| crystal | symmetry | case | method | remark | result |
|---|---|---|---|---|---|
| InSbSeTe₂ | R-3m | 2D form, 2L | HSEsol | - | VBM depth below vacuum 5.06 eV |
| CoO₈Cl₂ | - | Se on the Cl site in a sheet, site fraction 1/6 | r2SCAN+rVV10 | doubtful | E_vac − E_F 7.66 eV |
| HfEuS₃ | Pnma | - | HSE06 | doubtful | calculated bandgap 1.03 eV |
| GdTlTe2 | R-3m | (11-20) surface, 8.8 Å film | mBEEF | - | CBM depth below vacuum 3.79 eV |
| NbHf₂CN₂(110) slab | I4mm | thickness t = 4.5 Å | PBEsol | - | DOS near E_F (about ±0.2 eV) 0.499 states/eV per atom |
| γ-titanium aluminide | - | Hf on the Ti site, site fraction 1/16 | r2SCAN | - | substitution energy E_sub 0.22 eV |
| Ga₄Te₂SeS | Pm | - | r2SCAN+D3(BJ) | - | conduction-band effective mass 0.22 m0 |
| NiPd₃Si₃Ge | Pm | - | r2SCAN | - | formation energy -0.45 eV per atom |
| TlHBr₂ | - | (100)-cut slab, around 7 Å in thickness, indices relative to the ordered structure's axes, outermost Br exchanged for I | PBEsol | - | vertical height h between the lowest and highest atoms 6.891 Å; shortest interatomic distance between a substituted site and the remainder of the film 1.750 Å |
| PtSn₃SSe₇ | P1 | - | SCAN0 | doubtful | calculated widest band gap in the vicinity of the Fermi level 1.538 eV; calculated gap between the highest occupied and lowest unoccupied levels 1.538 eV |
| Pb₈Se₃Te₅ | Pmm2 | neutral Te vacancy (site 2 of 3), 32-atom supercell, elemental reference states | r2SCAN | - | energy of formation 2.25 eV |
| WNbTa₄(110) slab | P4/mmm | thickness t = 4.6 Å | r2SCAN | doubtful | DOS near E_F (about ±0.2 eV) 1.218 states/eV per atom |
| Sr6SiSn2 | P31m | neutral Sn vacancy, 27-atom cell, from the pure elements | PET-OMat-S (machine-learned potential) | - | energy of formation 2.20 eV |
| CuLi₄NCl₂(100) slab | Immm | thickness t = 7.2 Å | HSE06 | - | calculated minimum direct band gap 1.685 eV |
| Al₂InNiRh₂Hf₃ | Cm | neutral Hf vacancy (site 2 of 2), 27-atom supercell, elemental reference states | OFR2 | doubtful: it includes the strain energy of another functional's geometry | energy of formation 3.42 eV |
| Ac₂Li₆AsP₃ | Cm | - | r2SCAN | - | compression modulus 54 GPa |
| K2Ca2PAs | P4mm | Ge substituting for As, 1 in 4 | rMGGAC | - | M_tot per cell 1 μB; maximum local spin moment 0.271 μB |
| WFe2Ni | I-4m2 | - | PBEsol+SOC | - | total magnetic moment per atom 0.70 μB/atom |
| AgAuRhY | Pmmm | Pt on the Au site, site fraction 1/8 | HSE06 | doubtful | substitution energy E_sub -1.12 eV |
| MoTiS₂Te₂ | P-6m2 | Sb on the Mo site, site fraction 1/4 | HSE06 | - | DOS near E_F (about ±0.4 eV) 0.277 states/eV per atom |
| CrRb₂F₅ | P4/mmm | - | BEEF-vdW | - | maximum local spin moment 2.779 μB |
| Ca2Pd2Ag | C2/m | Cd substituting for Ag, 1 in 6 | N12 | doubtful: it includes the strain energy of another functional's geometry | substitution energy E_sub -0.35 eV |
| Al₂InScN₄ | P3m1 | C on the N site (site 1 of 8), site fraction 1/32 | r2SCAN+D3(BJ) | - | substitution energy E_sub 3.78 eV |
| NaSr3Be3B3O9F4 | R3m | neutral B vacancy, 46-atom cell | r2SCAN+D4 | doubtful: the run may have ended in a false, metastable or unconverged electronic or spin state | calculated widest band gap in the vicinity of the Fermi level 3.219 eV; calculated gap between the highest occupied and lowest unoccupied levels 0.905 eV |
| HgCdTl₄Se₄ | P2/m | - | N12 | - | ω_max(Γ) of the simulation cell 269.5 1/cm |
| Al₃B₂P₃As₂ | R3m | neutral Al antisite on the B site (next to 1 P), 70-atom supercell, elemental reference states | MACE-MPA-0 (machine-learned potential) | - | energy of formation -1.22 eV |
| Al₄MgCa | F-43m | Y on the Ca site, site fraction 1/8 | SCAN | doubtful: it includes the strain energy of another functional's geometry | substitution energy E_sub -0.75 eV |
| CdPb₅S₆ | C2/m | - | HSE06 | - | a 7.240 Å; unit-cell edge length b 12.44 Å; c-axis lattice parameter 7.242 Å; density ρ 7.247 g cm⁻³; ⟨d_NN⟩ 2.828 Å; lattice angle β of the conventional cell 109.6 deg |
| Sn₂Zr₆O | P4/mnc | neutral Sn vacancy, 36-atom supercell | PBEsol | - | DOS near E_F (about ±0.4 eV) 0.806 states/eV per atom |
| hexagonal SnPt | - | Lu on the Pt site, site fraction 1/16 | PBEsol | doubtful | substitution energy E_sub 1.24 eV |
| Sn₂CeMg(101) slab | I-42m | thickness t = 13.5 Å | PBEsol | - | calculated bandgap 0.00 eV |
| BaPd2Al5 | Immm | (010) surface, 14.6 Å film | BEEF-vdW | doubtful: it includes the strain energy of another functional's geometry | surface formation energy 1.15 J m⁻² |